Relaxed structures from a DFT study of interstitial O near the interface of amorphous La2O3 on amorphous SiO2

They can include metastable forms and reference structures, such as a clean host or a free molecule. Learned potentials proposed many of the starting structures, and made any amorphous part.

A periodic cell (La72O249Si70), relaxed in HSE06:
391
Lattice="11 11 0 -11 11 0 0 0 26.0342" pbc="T T T"
Si 1.456 3.868 0.037
O 4.656 5.748 0.049
La -6.101 10.449 0.097
La 5.041 10.428 0.068
O 5.726 8.108 0.25
Si 1.279 14.91 0.184
O -5.357 8.105 0.264
O 0.942 8.174 0.329
O 0.958 19.221 0.277
La -9.638 11.832 0.451
La 1.394 11.828 0.479
O 7.466 10.717 0.598
O -3.574 10.883 0.589
La -2.338 14.068 0.731
La -2.116 2.944 0.78
O 2.787 3.3 0.833
O -0.998 11.43 0.829
O 10 11.429 0.804
O 0.189 3.276 0.852
La -0.632 6.385 0.898
O 2.68 14.377 0.883
La -0.741 17.571 0.871
O -7.996 10.376 1.083
O 3.144 10.49 1.058
O 0.077 14.31 1.094
La 2.846 7.072 1.374
O -4.819 14.236 1.428
La 2.755 18.079 1.38
O 5.65 14.41 1.767
O -2.246 16.062 2.099
O -2.129 4.831 2.213
O 5.492 10.613 2.445
O -5.659 10.659 2.43
O -1.645 7.972 2.453
La -3.733 9.056 2.466
O 0.979 6.127 2.577
La 7.291 8.982 2.597
O 0.77 17.128 2.581
O -1.427 19.398 2.57
La -4.617 16.323 2.728
La -4.4 5.477 2.762
O -9.759 11.837 2.83
O 8.564 13.006 2.828
O 4.045 5.747 2.902
O 1.363 11.72 2.919
O -2.316 13.146 2.875
O 4.248 16.957 2.891
La 2.588 3.965 3.323
O 2.911 8.334 3.343
La 10.078 11.006 3.29
La -0.865 11.114 3.305
La 3.214 14.911 3.252
La 3.302 10.554 3.416
La -4.515 12.61 3.377
La 6.342 12.644 3.419
O 2.656 19.293 3.389
La -7.887 10.606 3.465
La -0.765 14.986 3.787
O 6.392 7.445 4.061
O -4.539 7.581 4.051
La -0.032 7.414 4.243
O -3.036 10.367 4.217
La 0.283 18.627 4.228
La -1.514 3.81 4.344
O 3.984 13.058 4.267
O -4.758 14.879 4.289
O -7.51 13.123 4.408
O -4.065 4.183 4.494
O 7.967 10.15 4.497
O 1.401 14.756 4.638
O 0.855 3.738 4.833
O 0.434 20.906 4.898
O -0.857 1.599 5.046
La 3.964 7.098 4.977
La -6.881 7.254 4.956
O -0.093 9.593 4.98
O -0.571 12.761 4.962
O 3.405 4.94 5.548
La 1.653 12.63 5.544
O -0.751 16.62 5.483
La 1.389 1.555 5.609
O 3.82 16.026 5.564
O -1.178 5.808 5.671
O -4.53 12.495 5.675
O 6.577 12.63 5.66
O 1.681 7.325 5.994
O -7.875 10.562 6.008
O 2.946 10.618 6.017
La -3.446 8.563 6.097
La -6.002 14.25 6.118
O 1.874 18.372 6.089
La 7.338 8.441 6.155
La -2.371 12.062 6.314
La 5.496 14.566 6.282
La 8.521 11.85 6.484
La 1.611 16.129 6.689
La 1.368 5.126 6.781
O -5.571 8.145 6.879
O 5.184 8.143 6.923
La 1.243 9.413 6.987
La 1.373 20.465 7.061
O -3.471 10.381 7.534
O -4.444 15.65 7.504
O 1.671 2.732 7.621
O -2.228 3.008 7.603
O 1.739 13.768 7.554
O -2.036 13.973 7.638
O 7.289 10.22 7.657
La -6.085 10.47 7.724
La -1.969 16.487 7.654
O -2.074 18.828 7.704
La 4.814 10.425 7.835
La -2.238 5.568 7.895
O -2.172 7.894 7.935
O 10.595 11.09 7.871
O -0.348 11.211 7.88
O -4.689 4.891 8.109
O -5.964 12.813 8.307
O 5.096 12.963 8.285
O -5.596 15.697 8.39
O 0.056 16.172 8.508
O -0.142 5.085 8.627
O 2.817 9.241 8.642
O -8.13 9.746 8.693
O 2.998 16.387 8.801
O 2.715 5.46 8.881
La -0.314 2.579 9.037
La -0.206 13.469 9.011
La -6.115 6.801 9.069
La 4.492 7.028 9.146
La -3.901 13.89 9.148
La 9.296 9.665 9.2
La -1.731 9.856 9.213
La 7.102 13.85 9.322
La -7.693 13.996 9.339
La 3.279 13.98 9.313
O -5.729 9.116 9.821
O 5.162 9.287 9.87
O -2.691 15.742 9.962
O -2.05 12.391 10.093
O 8.937 12.354 10.07
O -2.542 4.551 10.199
La 1.179 17.024 10.388
La 1.093 5.9 10.479
O -0.022 19.462 10.49
O 0.135 8.818 10.613
O 2.459 12.155 10.644
O 1.188 14.652 10.63
O 1.159 3.555 10.658
O -8.289 12.201 10.841
La -8.057 9.826 10.892
La 2.554 9.751 10.864
O 3.199 18.234 11.113
O -4.898 6.555 11.158
O 5.948 6.72 11.177
O 3.052 7.276 11.158
O 8.467 9.809 11.437
O -2.553 9.852 11.452
O -4.491 13.502 11.49
O 4.18 14.724 11.49
O 6.509 13.281 11.622
O -6.906 14.829 11.552
La -4.609 8.822 11.746
La 6.286 8.956 11.77
La -3.083 16.404 12.005
La -3 5.323 12.189
La 8.594 12.137 12.248
La -2.503 12.211 12.236
O -6.119 10.534 12.428
La 1.968 13.546 12.429
Si 5.367 14.092 12.42
Si -5.635 14.216 12.372
La 2.026 2.547 12.506
O 4.612 10.479 12.518
O -0.328 17.239 12.591
La -0.744 19.704 12.646
O -0.413 6.251 12.66
La -0.765 8.795 12.701
La 4.21 6.143 12.801
La 4.244 17.044 12.757
O 0.048 1.468 13.042
O -9.449 9.711 13.021
O 0.011 12.504 13.047
O 1.48 9.762 13.142
O 1.865 5.035 13.155
O -2.188 14.453 13.182
O 5.969 15.371 13.189
O -5.038 15.492 13.151
O 1.921 15.981 13.162
O -2.187 3.341 13.309
O -2.841 7.594 13.382
O 4.519 13.045 13.382
O -6.346 13.087 13.357
O -2.859 18.599 13.377
Si -6.241 11.489 13.696
Si 0.517 5.616 13.83
Si 4.618 11.451 13.773
Si 0.564 16.601 13.783
O -5.332 7.625 13.925
O 5.639 7.731 13.938
O -1.541 10.748 14.003
O 9.544 10.681 14.011
O -7.665 11.217 14.429
Si -0.365 0.772 14.456
Si -8.933 10.185 14.46
Si -0.45 11.836 14.459
Si -3.885 7.701 14.626
Si 7.098 7.765 14.616
Si 1.967 10.242 14.589
O 3.246 11.249 14.616
O -4.899 11.326 14.623
O 6.001 11.304 14.645
O -0.282 4.504 14.713
Si -1.596 14.557 14.67
O -0.288 15.534 14.673
Si -1.544 3.467 14.771
O 0.978 17.83 14.834
O 0.914 6.835 14.896
O -10.097 11.058 15.214
O -1.015 2.023 15.321
O -8.433 8.868 15.283
O 0.774 11.126 15.285
O -1.146 13.1 15.262
O 3.469 6.377 15.423
O 2.419 8.917 15.424
O -3.673 9.112 15.411
O 7.329 9.176 15.411
O 3.52 17.3 15.395
O -2.777 15.145 15.635
O -3.547 6.548 15.726
O -3.618 17.635 15.747
Si 2.246 18.346 15.685
O -2.701 4.055 15.773
Si 2.164 7.371 15.759
Si -4.297 10.504 15.894
Si 6.665 10.54 15.922
O 5.663 15.746 16.208
O -5.395 15.794 16.173
Si -3.742 5.112 16.419
Si -3.795 16.166 16.354
Si 4.194 5.44 16.594
Si 4.244 16.397 16.593
O -3.183 11.375 16.678
O 7.778 11.47 16.654
O -5.542 10.239 16.891
O 3.078 4.324 16.958
O 5.477 10.269 16.986
O 3.147 15.274 16.984
O 2.087 18.348 17.299
O 2.032 7.311 17.376
O 0.996 13.857 17.734
O 0.903 2.953 17.758
O 4.44 6.43 17.849
O 4.473 17.426 17.82
O -3.419 16.155 17.943
O -3.421 5.156 18.024
Si -2.704 12.143 18.008
Si 8.25 12.169 18.026
O -1.146 1.367 18.148
O -1.098 12.325 18.094
O -3.42 13.586 18.149
Si 2.345 3.545 18.172
O 7.52 13.596 18.248
Si 2.396 14.509 18.192
Si 3.29 7.437 18.407
Si -5.815 9.881 18.431
Si 3.321 18.439 18.361
O -7.091 8.915 18.509
O 3.862 8.922 18.517
Si 5.15 9.879 18.508
O -7.649 13.348 18.563
O 3.406 13.351 18.676
Si -0.244 13.545 18.731
Si -0.285 2.575 18.799
O -1.223 14.836 18.837
Si -2.844 14.939 18.838
O -1.295 3.827 19.028
Si -2.915 3.938 18.966
O -4.484 9.167 19.061
O 6.451 9.128 19.162
O -6.17 11.239 19.235
O -3.133 11.349 19.335
O 7.814 11.306 19.304
O 1.99 4.525 19.418
O 4.782 11.204 19.364
O 1.966 15.517 19.394
Si -7.248 12.316 19.735
O 2.831 17.941 19.789
O 2.844 6.946 19.851
Si 3.728 12.308 19.863
Si -3.388 9.921 19.998
Si 7.58 9.91 20.031
O 0.377 2.178 20.232
O -1.946 9.21 20.226
O 9.03 9.208 20.234
O -8.565 11.536 20.249
O 0.321 13.185 20.214
O 2.382 11.567 20.362
O -3.326 15.062 20.372
O -3.473 4.043 20.485
Si 2.509 16.544 20.511
Si 2.508 5.541 20.556
O -6.602 13.212 20.92
O 3.847 4.859 21.135
Si -9.883 12.003 21.075
Si 1.034 12.05 21.133
O 4.344 13.192 21.079
O 3.863 15.86 21.066
O 0.052 21.805 21.138
O 0.354 8.244 21.203
O -0.009 10.833 21.222
O 0.336 19.217 21.17
Si -0.753 9.413 21.329
Si -0.738 20.415 21.293
O -4.138 10.147 21.399
O 6.87 10.209 21.446
O 1.469 5.944 21.741
O 1.496 16.95 21.715
Si -6.574 14.537 21.833
Si 4.316 14.575 21.913
Si -3.504 14.818 21.947
Si -3.642 3.837 22.073
Si 1.356 18.505 22.213
O 2.881 19.111 22.195
Si 1.341 7.498 22.252
O 2.875 8.076 22.258
O -5.083 14.855 22.306
O -2.935 13.37 22.438
O -9.328 12.514 22.509
O 5.787 14.859 22.492
O 1.509 12.629 22.57
O 7.928 13.409 22.613
O -1.433 20.43 22.737
O -1.475 9.349 22.758
O -2.819 16.008 22.777
O -2.952 5.05 22.864
Si -4.686 10.123 22.881
Si 6.321 10.083 22.922
O -6.243 9.731 23.036
O 4.778 9.648 23.108
O -7.428 14.269 23.182
O 3.332 14.454 23.194
Si -7.111 8.406 23.405
Si 3.88 8.338 23.476
O -4.586 11.585 23.557
O 7.206 9.017 23.747
O 6.355 11.518 23.675
O 0.848 18.795 23.712
O -6.063 7.242 23.778
O 4.902 7.152 23.843
O 0.817 7.779 23.75
O -3.849 9.066 23.766
Si -3.403 12.683 23.842
Si -8.488 13.139 23.752
Si 2.338 13.285 23.808
Si -2.207 19.701 23.92
Si -2.277 8.718 23.979
Si 7.509 12.642 23.99
O -1.952 18.13 23.963
O -2.078 7.14 24.124
Si -2.64 16.679 24.234
Si -2.766 5.684 24.34
O 8.789 11.845 24.6
O -2.175 11.908 24.579
O 1.435 2.962 24.658
O -10.021 10.363 24.7
O 3.043 8.641 24.838
O -7.944 8.702 24.774
O 0.998 10.334 24.773
O -7.588 12.281 24.781
O 3.313 12.448 24.782
O -3.98 13.773 24.843
O 1.239 13.999 24.793
Si 1.359 19.852 24.897
Si 1.344 8.811 24.952
O -4.067 16.996 24.965
O -4.208 5.929 25.082
O 6.934 13.619 25.114
O -1.846 4.872 25.332
Si 5.575 6.822 25.311
Si -5.549 6.85 25.293
O 9.251 9.29 25.349
O -1.735 15.905 25.271
O -1.819 9.365 25.376
La -6.105 14.478 25.669
La 4.785 14.541 25.731
O 1.467 5.44 25.91
Si 8.88 10.794 25.887
Si -2.143 10.884 25.888
O 4.396 16.82 25.932
O 1.285 16.478 26.006

A periodic cell (La72O249Si70, charge -1, net moment 1 μB), relaxed in HSE06:
391
Lattice="11 11 0 -11 11 0 0 0 26.0342" pbc="T T T"
O 1.342 16.465 0.029
Si 1.349 3.913 0.058
La -6.091 10.445 0.111
La 4.906 10.445 0.109
Si 1.348 14.886 0.113
O -5.314 8.111 0.272
O 5.647 8.113 0.259
O 0.971 8.201 0.314
O 0.977 19.207 0.34
La -9.666 11.898 0.461
La 1.326 11.866 0.48
O -3.592 10.801 0.595
O 7.402 10.804 0.609
La -2.291 3.03 0.776
O 2.71 3.377 0.837
O -1.027 11.405 0.833
O 9.969 11.426 0.821
La -2.287 14.034 0.79
O 0.098 3.276 0.856
La -0.68 6.488 0.908
O 0.1 14.223 0.894
O 2.708 14.326 0.874
La -0.681 17.524 0.998
O -7.977 10.528 1.101
O 3.018 10.481 1.103
La 2.811 7.04 1.395
O -4.893 14.329 1.547
La 2.803 18.048 1.458
O 6.094 14.306 1.55
O -2.201 4.979 2.199
O -2.195 15.959 2.244
O -5.603 10.622 2.446
O -1.509 8.265 2.541
La -3.772 9.005 2.541
O 5.375 10.611 2.464
O 0.909 6.162 2.582
La 7.216 9.033 2.58
O -1.564 19.249 2.576
O 0.854 17.294 2.712
La -4.528 5.348 2.802
O -2.41 13.037 2.844
O 8.594 13.069 2.834
La -4.517 16.354 2.831
O 4.119 5.725 2.908
O 1.27 11.903 2.934
O -9.715 11.975 2.891
O 4.095 16.678 2.948
La 2.723 3.846 3.332
O -7.94 8.363 3.332
La -0.94 11.026 3.29
La 10.086 11.084 3.267
O 2.821 8.312 3.371
La -4.666 12.59 3.399
La 6.342 12.594 3.421
La 2.725 14.808 3.374
La -7.876 10.646 3.487
La 3.127 10.625 3.486
O -4.601 7.471 4.055
O 6.391 7.497 4.1
O -6.942 13.23 4.099
O 4.047 13.18 4.086
La -1.394 3.897 4.225
La 0.134 7.544 4.229
La -1.425 14.841 4.256
O -3.055 10.197 4.414
O 7.946 10.271 4.395
La -0.092 18.57 4.393
O -4.058 4.095 4.543
O -4.071 15.074 4.558
O 0.448 20.869 4.778
O 0.981 3.677 4.85
O 0.343 9.795 4.864
O 0.958 14.635 4.886
O -0.883 1.651 5.015
La -7.013 7.108 4.971
La 4.007 7.134 4.959
O -0.904 12.601 5.05
O 3.574 4.91 5.579
O -1.023 5.793 5.622
O 3.534 15.857 5.616
O -4.622 12.464 5.698
O 6.388 12.504 5.726
O -1.108 16.709 5.681
La 1.249 1.511 5.764
La 1.212 12.499 5.794
O -7.995 10.744 6.01
O 2.986 10.715 5.989
O 1.756 18.316 6.018
O 1.78 7.332 6.052
La -3.642 8.479 6.124
La 7.385 8.511 6.203
La -5.698 14.436 6.178
La 5.344 14.495 6.207
La 8.477 11.928 6.433
La -2.554 11.912 6.474
La 1.441 5.11 6.747
La 1.41 16.102 6.766
O -5.793 8.123 6.884
O 5.159 8.159 6.909
O -1.24 19.618 6.872
La 1.32 9.414 7.026
La 1.249 20.414 7.002
O -2.253 3.036 7.575
O -3.691 10.256 7.643
O -2.286 14.022 7.596
O 1.589 2.788 7.662
O 7.309 10.323 7.659
La -6.217 10.485 7.711
La 4.803 10.534 7.724
O -0.454 10.98 7.682
O 1.439 13.745 7.742
O -0.325 0.357 7.768
La -2.191 5.539 7.796
La -2.256 16.521 7.807
O -2.245 7.84 7.851
O -4.746 4.905 8.042
O -4.781 15.823 8.081
O -6.002 12.935 8.274
O 4.984 13.009 8.284
O -2.807 18.699 8.343
O -0.078 5.169 8.578
O -8.241 9.726 8.646
O -0.114 16.222 8.617
O 2.743 9.974 8.684
O 2.918 5.397 8.828
O 2.889 16.384 8.833
La 4.872 6.758 9.011
La -0.381 2.63 9.061
La -6.184 6.773 9.051
La 9.305 9.74 9.108
La -1.728 9.722 9.17
La -4.006 13.841 9.245
La -0.468 13.821 9.224
La 7.03 13.906 9.238
La -7.807 13.954 9.347
La 3.142 13.919 9.37
O -5.855 9.115 9.826
O 5.103 9.13 9.821
O -2.113 12.304 10.038
O 8.883 12.332 10.028
O -2.518 4.542 10.115
O -2.443 15.416 10.138
La 1.156 6.011 10.413
La 1.171 17.066 10.426
O 0.011 8.464 10.489
O 0.088 19.532 10.481
O 1.158 3.612 10.671
O 1.146 14.665 10.736
O -8.367 12.177 10.836
La -8.161 9.776 10.858
La 2.899 9.794 10.882
O 2.654 12.213 10.926
O 6.105 6.535 11.112
O -4.901 6.569 11.123
O 3.16 7.239 11.126
O 3.179 18.236 11.127
O -2.537 9.795 11.428
O 8.498 9.799 11.376
O 6.518 13.386 11.548
O -6.837 14.77 11.508
O 4.159 14.787 11.51
La 6.397 8.815 11.631
O -4.495 13.347 11.567
La -4.65 8.836 11.694
La -2.988 5.326 12.104
La -2.993 16.31 12.087
La -2.472 12.117 12.215
La 8.529 12.131 12.192
O -6.186 10.499 12.45
O 4.898 10.509 12.426
Si -5.627 14.136 12.4
Si 5.379 14.152 12.389
La 1.987 2.547 12.5
O -0.334 6.217 12.632
La -0.731 8.704 12.622
La 2.004 13.576 12.565
O -0.309 17.246 12.632
La -0.73 19.731 12.604
La 4.247 6.074 12.74
La 4.254 17.075 12.772
O 0.013 1.448 13.001
O 1.538 9.679 13.038
O 0.015 12.46 12.994
O -9.461 9.687 13.052
O -2.173 3.351 13.233
O 1.942 5.001 13.182
O -2.179 14.353 13.238
O -5.001 15.407 13.165
O 5.992 15.42 13.172
O 1.963 16.033 13.22
O -2.809 18.57 13.334
O -2.814 7.571 13.364
O -6.413 13.057 13.379
O 4.614 13.06 13.371
Si -6.286 11.456 13.716
Si 4.754 11.457 13.695
Si 0.576 5.582 13.813
O 5.691 7.675 13.849
Si 0.583 16.606 13.825
O -5.314 7.673 13.895
O -1.48 10.676 13.987
O 9.496 10.678 13.975
Si -0.413 0.768 14.418
O 3.337 11.174 14.438
Si -0.393 11.774 14.413
Si -8.971 10.182 14.492
Si 2.046 10.178 14.468
O -7.691 11.193 14.487
Si -3.864 7.727 14.595
Si 7.134 7.722 14.562
O -4.931 11.317 14.632
O 6.087 11.328 14.64
Si -1.55 3.475 14.703
O -0.251 4.467 14.67
Si -1.544 14.476 14.703
O -0.249 15.474 14.656
O 0.965 6.793 14.89
O 0.951 17.802 14.922
O -10.153 11.068 15.201
O 0.885 11.089 15.183
O -1.067 2.023 15.275
O 2.508 8.873 15.33
O -1.048 13.027 15.273
O 3.538 6.34 15.401
O -8.502 8.878 15.351
O -3.648 9.139 15.387
O 7.344 9.124 15.372
O 3.529 17.348 15.424
O -2.711 4.093 15.679
O -3.565 6.587 15.718
Si 2.235 7.341 15.716
O -2.699 15.086 15.691
O -3.568 17.572 15.678
Si 2.225 18.348 15.742
Si -4.294 10.513 15.896
Si 6.721 10.504 15.891
O -5.331 15.756 16.19
O 5.662 15.766 16.196
Si -3.737 5.132 16.37
Si -3.733 16.131 16.362
Si 4.256 5.416 16.585
Si 4.25 16.421 16.602
O -3.189 11.417 16.666
O 7.843 11.388 16.66
O -5.513 10.225 16.92
O 5.507 10.231 16.925
O 3.14 4.304 16.96
O 3.138 15.303 16.974
O 2.098 7.324 17.333
O 2.092 18.33 17.358
O 0.998 2.882 17.73
O 0.992 13.885 17.737
O 4.494 6.421 17.831
O 4.488 17.421 17.852
O -3.372 5.15 17.964
Si 8.315 12.143 18.001
Si -2.704 12.161 18.011
O -3.371 16.166 17.958
O -1.079 1.327 18.11
O -1.096 12.341 18.109
Si 2.404 3.534 18.175
O -3.413 13.604 18.189
O 7.602 13.586 18.168
Si 2.396 14.536 18.188
Si 3.342 7.431 18.381
Si 3.338 18.432 18.404
O -7.081 8.913 18.53
O 3.92 8.912 18.508
Si -5.801 9.875 18.459
Si 5.201 9.876 18.46
O -7.573 13.374 18.624
O 3.416 13.374 18.64
Si -0.219 2.542 18.749
Si -0.229 13.55 18.752
O -1.207 3.822 18.899
Si -2.827 3.931 18.879
O -1.21 14.836 18.899
Si -2.83 14.952 18.886
O -4.48 9.154 19.1
O 6.515 9.152 19.114
O -6.155 11.231 19.268
O 4.831 11.225 19.272
O -3.139 11.346 19.321
O 7.871 11.335 19.313
O 1.985 4.534 19.388
O 1.973 15.539 19.397
O 2.87 6.942 19.817
Si -7.214 12.318 19.788
Si 3.775 12.312 19.799
O 2.868 17.942 19.84
Si -3.387 9.934 20.017
Si 7.618 9.931 20.021
O 0.388 2.171 20.211
O -1.941 9.232 20.239
O 0.376 13.175 20.215
O 9.06 9.223 20.25
O -8.546 11.551 20.282
O 2.441 11.554 20.299
O -3.331 4.046 20.409
O -3.319 15.077 20.421
Si 2.522 5.543 20.528
Si 2.514 16.54 20.543
O -6.573 13.192 20.993
O 4.42 13.18 21.007
O 3.862 4.843 21.083
Si -9.875 12.02 21.093
Si 1.111 12.029 21.105
O 3.849 15.83 21.093
O 0.334 8.224 21.199
O 0.061 10.819 21.189
O 0.33 19.216 21.226
O 0.073 21.81 21.177
Si -0.733 9.428 21.326
Si -0.731 20.428 21.336
O -4.135 10.198 21.413
O 6.875 10.215 21.416
O 1.5 5.953 21.724
O 1.497 16.949 21.745
Si 4.413 14.544 21.869
Si -6.578 14.555 21.858
Si -3.526 3.827 21.992
Si -3.515 14.833 22.003
Si 1.35 7.505 22.241
O 2.869 8.117 22.216
O 2.866 19.114 22.24
O -5.096 14.892 22.348
O 5.896 14.886 22.346
Si 1.348 18.499 22.266
O -9.346 12.569 22.52
O 1.632 12.588 22.533
O -2.979 13.376 22.501
O 8.017 13.379 22.508
O -2.84 5.017 22.819
O -1.45 9.426 22.758
O -1.446 20.448 22.769
Si -4.688 10.123 22.894
Si 6.309 10.132 22.891
O -2.822 16.001 22.852
O -6.239 9.71 23.049
O 4.758 9.717 23.031
O -7.471 14.348 23.188
O 3.527 14.339 23.205
Si -7.124 8.406 23.449
Si 3.877 8.409 23.426
O -4.618 11.572 23.603
O 6.363 11.58 23.603
O 0.844 7.794 23.741
O -3.83 9.051 23.737
O 7.169 9.067 23.742
O -6.105 7.222 23.823
O 4.906 7.232 23.794
Si -8.524 13.216 23.769
Si 2.46 13.22 23.787
O 0.851 18.781 23.771
Si -2.251 8.724 23.943
Si -3.441 12.672 23.902
Si 7.543 12.677 23.905
Si -2.252 19.735 23.946
O -2.018 7.15 23.999
O -2.018 18.161 23.981
Si -2.703 5.701 24.279
Si -2.688 16.714 24.3
O -2.206 11.874 24.599
O 8.773 11.875 24.601
O 1.378 3.022 24.664
O 0.959 10.36 24.748
O 1.38 14.042 24.69
O -7.943 8.731 24.818
O 3.053 8.727 24.794
O -10.041 10.355 24.758
O -7.622 12.362 24.794
O 3.356 12.351 24.806
Si 1.351 8.85 24.937
O -4.014 13.735 24.936
O 6.966 13.738 24.937
O -4.149 5.986 24.986
O -4.142 17.004 24.99
Si 1.354 19.848 24.961
O -1.805 4.939 25.328
Si -5.496 6.849 25.308
Si 5.499 6.854 25.284
O -1.815 9.322 25.37
O 9.178 9.326 25.38
O -1.799 15.972 25.373
La -6.141 14.517 25.743
La 4.842 14.513 25.759
O 1.343 5.487 25.939
Si -2.164 10.835 25.899
Si 8.826 10.84 25.902
O 4.511 5.787 25.97
O 4.525 16.79 26.023
